With r²SCAN, we obtain for Se substituting for O in CaCuO2 (space group P4/mmm) (1 in 16) a substitution energy E_sub of 4.43 eV.
With HSE, we obtain for the (100) surface of RuWO5 (space group Pmma) (7.7 Å film) a WF of 4.53 eV.
With GGA-PBEsol, we obtain for an arsenic dopant on an oxygen site (As_O) (next to 2 Ca and 4 Sr) in ordered Sr₀.₇₅Ca₀.₂₅O (space group Pm3̄m) (1 in 16) a total spin moment m_s of the cell of 1 μB and a largest atomic spin magnetic moment of 0.484 μB.
With HSE, we obtain for the (100) surface of Zr2PtGe2 (space group P4/mbm) (9.8 Å film) (remark: doubtful: it includes the strain energy of another functional's geometry) a surface energy per unit area of 1.75 J/m².
With EAM (force field), we obtain for the Pt₂Pd₅(001) surface (space group C2/m) (6.1 Å film) a surface energy per unit area of 1.79 J/m².
With N12, we obtain for sodium thioarsenate (Na₃AsS₄) (space group Pmn2₁) a median optical transition energy E_med of 6.490 eV.
Calculations on a silicon dopant on an antimony site (Si_Sb) in AgCu₂SbSe₄ (space group I4̄2m) (1 in 4) with HSE yield a N(E) within ~0.4 eV of E_F of 0.288 states/eV per atom.
Calculations on a ruthenium dopant on an iron site (Ru_Fe) in FeIr₃ (space group Pm3̄m) (1 in 8) with r2SCAN+rVV10 yield a N(E) within ~0.4 eV of E_F of 0.861 states/eV per atom, a DOS spin polarization near E_F of 15.84 %, a total spin moment m_s of the cell of 26.83 μB and a largest atomic spin magnetic moment of 3.395 μB.
Calculations on a neutral zinc-site vacancy (V_Zn) (site 2 of 4) in Cd₄Zn₄S₇Te (space group Pm) (32-atom cell, from the pure elements) with GGA-PBEsol yield a formation energy E_f of 2.86 eV.
Calculations on Rh₆BSn₄ (space group P6₃/mmc) with HSE yield a N(E) within ~0.4 eV of E_F of 0.176 states/eV per atom.
With SG4, we obtain for a neutral palladium-site vacancy (V_Pd) in Sc₃RhPd₂Ga₃ (space group P6̄2m) (27-atom cell) a N(E) within ~0.4 eV of E_F of 0.641 states/eV per atom.
Calculations on VMo2CrN4 (space group P3m1) with GAM (remark: doubtful: it includes the strain energy of another functional's geometry) yield a formation energy of 0.05 eV/atom.
Calculations on the Rb₂TiBr₄I₂(001) surface (space group C2/m) (12.4 Å film) with GGA-PBEsol yield a conduction band minimum below the vacuum level of 4.62 eV.
With HSE, we obtain for a gallium dopant on a tin site (Ga_Sn) in MgCu₂SnTe₄ (space group I4̄2m) (1 in 4) a substitution energy E_sub of 0.02 eV.
Calculations on Ga4NPAs2 (space group I-42m) with AM05 yield a volume of 19.0 Å3/atom.
Calculations on an aluminum dopant on a gallium site (Al_Ga) in Mo₃GaSe₃ (space group P6₃/m) (1 in 4) with r2SCAN+rVV10 yield a substitution energy E_sub of 0.72 eV.
With PET-OMAD-S (machine-learned potential), we obtain for a gallium dopant on a silicon site (Ga_Si) (next to 2 Ge and 2 Si) in ordered Sn₀.₁Ge₀.₃Si₀.₆ (space group I4̄m2) (1 in 30) a substitution energy E_sub of -0.01 eV.
With HSE, we obtain for a (101̄0)-oriented film of gallium fluoride (GaF₃) (about 7 Å thick, with Br for the outermost F) an E_vac − E_VBM of 8.85 eV.
Calculations on Ti₂Al₃ (space group Fmmm) with MS2 yield a N(E) within ~0.4 eV of E_F of 0.658 states/eV per atom.
Calculations on NaGaSi (space group P6₃/mmc) with GGA-PBEsol yield a frequency of the lowest Γ-point optical mode (negative values denote imaginary frequencies) of 50.04 cm^-1.
With r²SCAN, we obtain for the La₂ScAg(110) surface (space group P4mm) (5.0 Å film) a mean nearest-neighbor separation of 2.960 Å, a height difference between the highest and lowest nuclei in the film of 2.859 Å and a shortest interatomic distance of 2.717 Å.
Calculations on a gold dopant on a titanium site (Au_Ti) in ramsdellite titanium dioxide (1 in 8) with SevenNet-0 (machine-learned potential) yield a substitution energy E_sub of 9.86 eV.
Calculations on the β-cobalt(110) surface (6.1 Å film) with MEAM (force field) yield a surface energy per unit area of 2.09 J/m². Experimentally, Co (Fm-3m) has a mean surface energy of 1.95 J/m² (solid at melting point).
Calculations on ScCrS₃ (space group R3̄) with r²SCAN yield a largest atomic spin magnetic moment of 2.870 μB.
With SevenNet-0+D3(BJ) (machine-learned potential), we obtain for a neutral oxygen interstitial (Oᵢ) in Ga₃AlNAs₃ (space group Pmm2) (32-atom cell, from the pure elements) a formation energy E_f of -2.34 eV.
Calculations on a germanium dopant on an aluminum site (Ge_Al) (site 1 of 2) in IrAl₃ (space group Pnma) (1 in 24) with GGA-PBEsol yield a N(E) within ~0.4 eV of E_F of 0.277 states/eV per atom.
Calculations on a neutral platinum-site vacancy (V_Pt) (site 2 of 2) in TiPt₄S₁₀ (space group P3̄m1) (45-atom cell) with rVV10 yield a N(E) within ~0.4 eV of E_F of 0.373 states/eV per atom.
With r²SCAN, we obtain for Cl substituting for P (6-fold site) in LaCo5P3 (space group Cmcm) (1 in 12) a substitution energy E_sub of 3.00 eV.
With r²SCAN, we obtain for BaYMn₄P₄ (space group P4/mmm) a N(E) within ~0.4 eV of E_F of 0.441 states/eV per atom, a DOS spin polarization near E_F of 5.35 % and a largest atomic spin magnetic moment of 2.171 μB.
Calculations on the Rb₂CdSbH(010) surface (space group P2₁/m) (9.4 Å film) with GGA-PBEsol yield a conduction band minimum below the vacuum level of 1.89 eV.
Calculations on the (100) surface of Pd7CuAs2 (space group I4/mmm) (4.0 Å film) with HSEsol yield a computed band gap of 0.00 eV.
With GGA-PBEsol, we obtain for a (001)-oriented film of BaNiGe (about 8 Å thick (on the ordered crystal's own axes)) an a-axis length of 7.706 Å, a length of lattice vector b of 9.799 Å, a mean nearest-neighbor separation of 2.557 Å and a vertical distance between the top and bottom atoms of 6.565 Å.